PBE+D3(BJ) gives a free-standing 2D crystal of Cu₂WS₂Se₂ (Fmm2) (number of layers: 1) (remark: doubtful: differences from other cells or methods may come from unequal k-meshes, smearings or other settings) an effective mass of electrons of 1.17 m_e.
AM05 predicts that LuBiV2O8 (I-4) (remark: doubtful) has an effective mass of electrons of 2.38 m_e.
DFT (PBE) predicts that a free-standing 2D crystal of SiSSe has an effective mass of electrons of 0.25 m_e.
DFT (PBEsol) predicts that PbCaZrTiO6 (I-4) (remark: doubtful) has an effective mass of electrons of 0.95 m_e.
DFT-LDA predicts that ZrSnSSe₃ (Cm) (remark: doubtful: the gap is so narrow that the bands may be inverted) has an effective mass of electrons of 0.78 m_e.
BLYP+D3 predicts that Cs₃SnPb₂I₉ (cesium tin lead iodide) (P3̄m1) has an effective mass of electrons of 0.15 m_e.
LDA (VWN) predicts that a free-standing 2D crystal of WS₂ (tungsten sulfide) (P6₃/mmc) (number of layers: 1) has an effective mass of electrons of 0.31 m_e.
DFT (PBE) predicts that hexagonal LiO (P6₃/mmc) has an effective mass of electrons of 0.91 m_e.
rVV10 gives Cu2SO4 (Fddd) an effective mass of electrons of 0.80 m_e.
DFT (PBEsol) predicts that SrY₂B₂O₇ (R32) has an effective mass of electrons of 0.57 m_e.
DFT (r2SCAN) gives Pb₂WO₅ (lead tungsten oxide) (C2/m) an effective mass of electrons of 0.98 m_e.
DFT-LDA predicts that CdAlInO₄ (cadmium aluminum indium oxide) (Imma) has an effective mass of electrons of 0.23 m_e.
DFT (r2SCAN) predicts that LiGaSe₂ (lithium gallium selenide) (I4̄2d) has an effective mass of electrons of 0.28 m_e.
DFT (PBEsol) predicts that InGa₂Al₃P₆ (indium gallium aluminum phosphide) (Cm) has an effective mass of electrons of 0.38 m_e.
DFT (PBE) predicts that a free-standing 2D crystal of InGa₇Se₅S₃ has an effective mass of electrons of 0.19 m_e.
PBE+D3(BJ) gives BiSbSTe₂ (R3m) an effective mass of electrons of 0.18 m_e.